Computed values

LaScMgZn (P4mm, #99) by r²SCAN => La 5d PDOS per atom integrated over occupied states 2.8, lanthanum 5d band centre (filled states only, Fermi level at zero) -1.28 eV, La 4f PDOS per atom integrated over occupied states 0.1, lanthanum 4f band centre (filled states only, Fermi level at zero) -0.79 eV, Sc 3d PDOS per atom integrated over occupied states 2.1, scandium 3d band centre (filled states only, Fermi level at zero) -1.19 eV
Ce4Ni6Al23 (C2/m, #12) by r²SCAN => Al 3p PDOS per atom integrated over occupied states 2.1, aluminum 3p band centre (filled states only, Fermi level at zero) -3.63 eV
Cu2PtGa (F-43m, #216) by r²SCAN => Ga 4p PDOS per atom integrated over occupied states 2.6, gallium 4p band centre (filled states only, Fermi level at zero) -4.38 eV
AuHfN (R-3m, #166) by r²SCAN => Au 5d PDOS per atom integrated over occupied states 9.7, gold 5d band centre (filled states only, Fermi level at zero) -3.91 eV, Hf 5d PDOS per atom integrated over occupied states 2.2, hafnium 5d band centre (filled states only, Fermi level at zero) -4.11 eV, N 2p PDOS per atom integrated over occupied states 4.1, nitrogen 2p band centre (filled states only, Fermi level at zero) -3.98 eV
Y3PtIn3Ge2 (P-62m, #189) by r²SCAN => Y 4d PDOS per atom integrated over occupied states 2.1, yttrium 4d band centre (filled states only, Fermi level at zero) -2.74 eV, Pt 5d PDOS per atom integrated over occupied states 9.0, platinum 5d band centre (filled states only, Fermi level at zero) -4.05 eV, In 5s PDOS per atom integrated over occupied states 1.0, indium 5s band centre (filled states only, Fermi level at zero) -6.66 eV
TaNiRuZn (F-43m, #216) by r²SCAN => Ta 5d PDOS per atom integrated over occupied states 4.0, tantalum 5d band centre (filled states only, Fermi level at zero) -3.30 eV, Ni 3d PDOS per atom integrated over occupied states 8.8, nickel 3d band centre (filled states only, Fermi level at zero) -2.57 eV, Ru 4d PDOS per atom integrated over occupied states 7.6, ruthenium 4d band centre (filled states only, Fermi level at zero) -2.89 eV
C4H4O2N2 (P21/c) by r²SCAN+rVV10 => N 2p PDOS per atom integrated over occupied states 2.2, VBM-referenced center of mass of the occupied N 2p partial DOS -7.25 eV
Ni15AlSb4 (P4/mmm) by r²SCAN => Ni 3d PDOS per atom integrated over occupied states 8.9, nickel 3d band centre (filled states only, Fermi level at zero) -2.06 eV, Al 3p PDOS per atom integrated over occupied states 2.4, aluminum 3p band centre (filled states only, Fermi level at zero) -4.30 eV, Sb 5s PDOS per atom integrated over occupied states 1.6, antimony 5s band centre (filled states only, Fermi level at zero) -11.13 eV
Rb2TlInO4 (P2/m, #10) by r²SCAN => In 5s PDOS per atom integrated over occupied states 0.6, VBM-referenced center of mass of the occupied In 5s partial DOS -4.08 eV, In 5p PDOS per atom integrated over occupied states 0.8, VBM-referenced center of mass of the occupied In 5p partial DOS -2.38 eV, O 2p PDOS per atom integrated over occupied states 5.0, VBM-referenced center of mass of the occupied O 2p partial DOS -1.51 eV
Na2VCl6 (P21/c, #14) by r²SCAN+U => V 3d PDOS per atom integrated over occupied states 3.3, VBM-referenced center of mass of the occupied V 3d partial DOS -2.57 eV, Cl 3p PDOS per atom integrated over occupied states 5.5, VBM-referenced center of mass of the occupied Cl 3p partial DOS -1.83 eV
LiMn3(HPO4)2(PO4) (C2/c, #15) by r²SCAN+U => Mn 3d PDOS per atom integrated over occupied states 5.2, VBM-referenced center of mass of the occupied Mn 3d partial DOS -2.16 eV, H 1s PDOS per atom integrated over occupied states 0.4, VBM-referenced center of mass of the occupied H 1s partial DOS -9.24 eV, P 3p PDOS per atom integrated over occupied states 1.1, VBM-referenced center of mass of the occupied P 3p partial DOS -6.45 eV
MgIrP (Pnma, #62) by r²SCAN => Ir 5d PDOS per atom integrated over occupied states 8.1, iridium 5d band centre (filled states only, Fermi level at zero) -3.96 eV, P 3p PDOS per atom integrated over occupied states 3.9, phosphorus 3p band centre (filled states only, Fermi level at zero) -5.85 eV
Sr3PtAg3 (C2/m, #12) by r²SCAN => Pt 5d PDOS per atom integrated over occupied states 9.5, platinum 5d band centre (filled states only, Fermi level at zero) -2.45 eV, Ag 4d PDOS per atom integrated over occupied states 9.9, silver 4d band centre (filled states only, Fermi level at zero) -5.00 eV
Cr4Mn2Zn3C3 (C2/c, #15) by r²SCAN => Cr 3d PDOS per atom integrated over occupied states 5.1, chromium 3d band centre (filled states only, Fermi level at zero) -2.31 eV, Mn 3d PDOS per atom integrated over occupied states 5.6, manganese 3d band centre (filled states only, Fermi level at zero) -2.77 eV, Zn 3d PDOS per atom integrated over occupied states 10, zinc 3d band centre (filled states only, Fermi level at zero) -7.06 eV
Ta3CoRu2 (Cmmm, #65) by r²SCAN => Ta 5d PDOS per atom integrated over occupied states 3.9, tantalum 5d band centre (filled states only, Fermi level at zero) -3.47 eV, Co 3d PDOS per atom integrated over occupied states 7.7, cobalt 3d band centre (filled states only, Fermi level at zero) -3.29 eV, Ru 4d PDOS per atom integrated over occupied states 7.3, ruthenium 4d band centre (filled states only, Fermi level at zero) -3.76 eV
Tl2SrCr2O8 (R-3m, #166) by r²SCAN => O 2p PDOS per atom integrated over occupied states 4.7, VBM-referenced center of mass of the occupied O 2p partial DOS -2.29 eV
Y4BiSe3 (Cmmm, #65) by r²SCAN+rVV10 => Y 4d PDOS per atom integrated over occupied states 2.1, Bi 6s PDOS per atom integrated over occupied states 1.5, bismuth 6s band centre (filled states only, Fermi level at zero) -11.61 eV, Bi 6p PDOS per atom integrated over occupied states 3.9, bismuth 6p band centre (filled states only, Fermi level at zero) -2.90 eV, Se 4p PDOS per atom integrated over occupied states 4.6
Mg5Sn4Bi (P4/mmm) by r²SCAN => Sn 5s PDOS per atom integrated over occupied states 1.8, tin 5s band centre (filled states only, Fermi level at zero) -7.17 eV, Sn 5p PDOS per atom integrated over occupied states 3.3, tin 5p band centre (filled states only, Fermi level at zero) -2.98 eV, Bi 6s PDOS per atom integrated over occupied states 1.9, bismuth 6s band centre (filled states only, Fermi level at zero) -11.26 eV
Lu2RhIr (Fm-3m, #225) by r²SCAN => Ir 5d PDOS per atom integrated over occupied states 8.0, iridium 5d band centre (filled states only, Fermi level at zero) -2.77 eV
Ce2TiWN6 (P21/c, #14) by r²SCAN => W 5d PDOS per atom integrated over occupied states 3.3, VBM-referenced center of mass of the occupied W 5d partial DOS -4.48 eV, N 2p PDOS per atom integrated over occupied states 3.9, VBM-referenced center of mass of the occupied N 2p partial DOS -2.88 eV
cesium cyclopentadienide (C5H5Cs) (Pnma, #62) by r²SCAN+rVV10 => Cs 5p PDOS per atom integrated over occupied states 6.0, VBM-referenced center of mass of the occupied Cs 5p partial DOS -7.69 eV, C 2p PDOS per atom integrated over occupied states 3.2, VBM-referenced center of mass of the occupied C 2p partial DOS -4.38 eV, H 1s PDOS per atom integrated over occupied states 0.7, VBM-referenced center of mass of the occupied H 1s partial DOS -6.22 eV
SrMg4Ge2 (P42/mnm) by r²SCAN => Ge 4s PDOS per atom integrated over occupied states 1.8, germanium 4s band centre (filled states only, Fermi level at zero) -8.52 eV, Ge 4p PDOS per atom integrated over occupied states 4.4, germanium 4p band centre (filled states only, Fermi level at zero) -2.37 eV
Ba3TiMo2O9 (C2, #5) by r²SCAN+U => Ba 5p PDOS per atom integrated over occupied states 5.9, VBM-referenced center of mass of the occupied Ba 5p partial DOS -11.87 eV, Ti 3d PDOS per atom integrated over occupied states 2.0, VBM-referenced center of mass of the occupied Ti 3d partial DOS -4.41 eV, Mo 4d PDOS per atom integrated over occupied states 3.8, VBM-referenced center of mass of the occupied Mo 4d partial DOS -4.05 eV
Sr2CuGa3 (Fmmm, #69) by r²SCAN => Cu 3d PDOS per atom integrated over occupied states 9.8, copper 3d band centre (filled states only, Fermi level at zero) -2.86 eV, Ga 4s PDOS per atom integrated over occupied states 1.3, gallium 4s band centre (filled states only, Fermi level at zero) -6.16 eV, Ga 4p PDOS per atom integrated over occupied states 2.7, gallium 4p band centre (filled states only, Fermi level at zero) -1.94 eV